First-principles data

formula & symmetry & system & method & work function Φ [eV] \\
\hline
Nb₅Si₃B (10-11) & P6₃/mcm & Nb₂B-terminated, with NbSi beneath & r2SCAN & 4.0 \\
MnCo₄Ga₅ (100) & P4/mmm & terminated by a half layer of Ga, with MnCo₄ beneath & r2SCAN & 4.1 \\
Pt₂ZrAl (10-11) & P6₃/mmc & Al-terminated, with Zr beneath & r2SCAN & 3.8 \\
NdAu3Al7 & R-3c & (10-11) surface, ending in AuAl over Nd & r2SCAN & 3.8 \\
Gd₂Au₅Al₁₀Si₂ (101) & I4/mmm & Al-terminated, with Au and Si beneath & r2SCAN & 4.4 \\
Mg4Pd3Au & R-3m & (01-18) surface, ending in Mg4Pd3Au over Mg4Pd3Au & r2SCAN & 4.1 \\
Zr₂Au₂In (110) & P4/mbm & terminated by a half layer of In, with Zr beneath & r2SCAN & 4.1 \\
Zr8Si & I4/mmm & (110) surface, ending in Zr2Si over Zr & r2SCAN & 3.4 \\